## amorphous multicomponent oxide with In, Ga and Zn cations in a mole ratio of 10:1:1, hydroxyl's H at interstitial H (charge +1)
r²SCAN results
remark: such values missed their lab check, which had only other elements; a learned potential made the glass; some sites aren't minima in HSE06; some sites include a lasting rearrangement of the glass
site-averaged ²H NMR quadrupolar coupling magnitude C_Q (28 sites): 0.238 MHz
unsigned quadrupolar coupling C_Q of the ²H nucleus, lowest value among 28 sites: 0.113 MHz
²H C_Q magnitude (max. of 28 sites): 0.300 MHz
²H NQCC (C_Q) magnitude scatter (1σ, N = 28 sites): 0.050 MHz
mean ²H abs(C_Q), 6 sites whose O is bonded to 2 In: 0.265 MHz
avg. absolute ²H QCC (C_Q, 7 sites, attached O bonded to 2 In + 1 Zn): 0.234 MHz

## amorphous InZnO_x (In/Zn = 2/1), H on metal at an O vacancy holding one H (charge +1)
HSE06 on r²SCAN geometries results
remark: such values missed their lab check, which had only other elements; a learned potential made the glass; some sites aren't minima in HSE06; some sites include a lasting rearrangement of the glass
site-averaged ²H NMR quadrupolar coupling magnitude C_Q (24 sites): 0.054 MHz
unsigned quadrupolar coupling C_Q of the ²H nucleus, lowest value among 24 sites: 0.023 MHz
²H C_Q magnitude (max. of 24 sites): 0.086 MHz
²H NQCC (C_Q) magnitude scatter (1σ, N = 24 sites): 0.014 MHz
average absolute quadrupolar coupling constant C_Q of H-2, 15 sites bonded to 2 In: 0.054 MHz
⟨abs(C_Q)⟩ of ²H over 3 sites bonded to 2 In and 1 Zn: 0.039 MHz

## amorphous GaZnO_x (Ga/Zn = 1/5), H on metal at an O vacancy holding two H (charge 0)
HSE06 on r²SCAN geometries results
remark: such values missed their lab check, which had only other elements; a learned potential made the glass; most sites include a lasting rearrangement of the glass
average absolute quadrupolar coupling constant C_Q of H-2, 4 sites bonded to 3 Zn: 0.050 MHz

## amorphous InGaO_x (In/Ga = 2/1), H on metal at interstitial H (charge -1)
r²SCAN results
remark: such values missed their lab check, which had only other elements; a learned potential made the glass; some sites aren't minima in HSE06; some sites include a lasting rearrangement of the glass; most sites probably have a lower form
average absolute quadrupolar coupling constant C_Q of H-2, 14 sites bonded to 2 In: 0.054 MHz
average absolute quadrupolar coupling constant C_Q of H-2, 3 sites bonded to 3 In: 0.043 MHz
⟨abs(C_Q)⟩ of ²H over 8 sites bonded to 1 In and 1 Ga: 0.067 MHz

## amorphous InZnO_x (In/Zn = 1/5), H on metal at an O vacancy holding two H (charge 0)
LAK on r²SCAN geometries results
remark: such values missed their lab check, which had only other elements; a learned potential made the glass
site-averaged ²H NMR quadrupolar coupling magnitude C_Q (12 sites): 0.062 MHz
unsigned quadrupolar coupling C_Q of the ²H nucleus, lowest value among 12 sites: 0.042 MHz
²H C_Q magnitude (max. of 12 sites): 0.092 MHz
²H NQCC (C_Q) magnitude scatter (1σ, N = 12 sites): 0.016 MHz
⟨abs(C_Q)⟩ of ²H over 4 sites bonded to 1 In and 1 Zn: 0.061 MHz
average absolute quadrupolar coupling constant C_Q of H-2, 4 sites bonded to 2 Zn: 0.062 MHz

## amorphous InZnO_x (In/Zn = 5/1), H on metal at an O vacancy holding two H (charge 0)
LAK on r²SCAN geometries results
remark: such values missed their lab check, which had only other elements; a learned potential made the glass; some sites aren't minima in HSE06; some sites include a lasting rearrangement of the glass
⟨abs(C_Q)⟩ of ²H over 5 sites bonded to 1 In and 1 Zn: 0.048 MHz

## amorphous In-Ga-Zn oxide (In:Ga:Zn = 3:1:1), H on metal at an O vacancy holding one H (charge +1)
HSE06 on r²SCAN geometries results
remark: such values missed their lab check, which had only other elements; a learned potential made the glass; some sites include a lasting rearrangement of the glass
site-averaged ²H NMR quadrupolar coupling magnitude C_Q (24 sites): 0.053 MHz
unsigned quadrupolar coupling C_Q of the ²H nucleus, lowest value among 24 sites: 0.017 MHz
²H C_Q magnitude (max. of 24 sites): 0.090 MHz
²H NQCC (C_Q) magnitude scatter (1σ, N = 24 sites): 0.017 MHz
average absolute quadrupolar coupling constant C_Q of H-2, 7 sites bonded to 2 In: 0.052 MHz
⟨abs(C_Q)⟩ of ²H over 7 sites bonded to 1 In and 1 Ga: 0.060 MHz

## amorphous In-Ga-Zn oxide (In:Ga:Zn = 2:1:3), H on metal at interstitial H (charge -1)
LAK on r²SCAN geometries results
remark: such values missed their lab check, which had only other elements; a learned potential made the glass; some sites aren't minima in HSE06; some sites include a lasting rearrangement of the glass; most sites probably have a lower form
⟨abs(C_Q)⟩ of ²H over 3 sites bonded to 1 In and 1 Ga: 0.069 MHz
⟨abs(C_Q)⟩ of ²H over 5 sites bonded to 1 In and 1 Zn: 0.069 MHz
average absolute quadrupolar coupling constant C_Q of H-2, 7 sites bonded to 2 Zn: 0.062 MHz
average absolute quadrupolar coupling constant C_Q of H-2, 3 sites bonded to 3 Zn: 0.063 MHz

## amorphous InGaZnO4 (cooled at 270 K/ps), hydroxyl's H at interstitial H (charge -1; with two electrons trapped on metals)
r²SCAN results
remark: such values missed their lab check, which had only other elements; a learned potential made the glass; some sites may ionize in a larger cell; some sites aren't minima in HSE06; most sites include a lasting rearrangement of the glass; most sites are probably less stable than at charge +1
site-averaged ²H NMR quadrupolar coupling magnitude C_Q (34 sites): 0.245 MHz
unsigned quadrupolar coupling C_Q of the ²H nucleus, lowest value among 34 sites: 0.106 MHz
²H C_Q magnitude (max. of 34 sites): 0.318 MHz
²H NQCC (C_Q) magnitude scatter (1σ, N = 34 sites): 0.052 MHz